formula	space group	system	functional	remark	result
α-cristobalite SiO2(101) slab with single (Q3) silanols at a coverage of 4.9 nm⁻²	-	Cl atom (in Cl2H2MoO2; bonded to Mo) of the adsorbed product of the step O-MoCl3(OH)* + H2O → O-MoCl2(OH)2* + HCl (earlier: MoCl5 binds at O-H and loses Cl as HCl, then H2O replaces the grafted group's Cl with OH, releasing HCl), adsorbed at a surface density of 0.61 × 10¹⁴ per cm²	r²SCAN ΔSCF on r²SCAN+rVV10 geometries	its lab check passed, but had no case like this; the product may have lower forms	core-level Cl 2p3/2 binding energy (from the vacuum level of the adsorbate-free surface, calibrated to one measured line) 205.19 eV
N on O's site in amorphous In-Zn oxide (In:Zn = 1:2)	-	at an O site originally bonded to Zn at 2.00 Å, In at 2.08 Å, Zn at 2.09 Å, In at 2.09 Å, Fermi level at the conduction band minimum, against ½N2 and ½O2	DD-PBE0	a learned potential made the glass; not checked against measurements, and a related check on crystals missed; a single hole may be bound too weakly; one site in one model; may include the glass's own relaxation; includes a lasting rearrangement of the glass	formation energy (charge 0) 4.66 eV
a-InGaZnO4 (low density, 5.24 g/cc)	-	In atom (neighbours O at 2.10, 2.11, 2.16 and 2.17 Å; nearest metal In at 3.15 Å; 1.96 Å from the defect) with the most spin in its sphere at an O vacancy (charge +1; the missing O was bonded to 2 In and 1 Ga; nearest metals In at 1.9 Å, In at 2.0 Å, Ga at 2.1 Å, Ga at 2.9 Å and In at 3.5 Å)	r2SCAN	not checked against measurements; a learned potential made the glass; this method's Ga and In couplings were 30 to 70% too small in two measured radicals; the isotropic part lacks core polarization; this form is never the stable one in HSE06	isotropic ¹¹⁵In hyperfine coupling 2452 MHz; principal ¹¹⁵In hyperfine value (smallest in size) 2396 MHz; principal ¹¹⁵In hyperfine value (middle in size) 2400 MHz; principal ¹¹⁵In hyperfine value (largest in size) 2561 MHz
4H-SiC	P63mc	N on C's site, in its lowest form at each charge	r2SCAN	not checked against measurements	relaxation volume (charge +1, Fermi level at the valence band top) -2.7 Å³; relaxation volume (charge +1, Fermi level at the conduction band bottom) -2.3 Å³; slope of the formation energy with tensile biaxial strain in the (001) plane (charge +1, Fermi level at the valence band top) 31 meV/%; slope of the formation energy with tensile strain under uniaxial stress along [100] (charge +1, Fermi level at the valence band top) 12 meV/%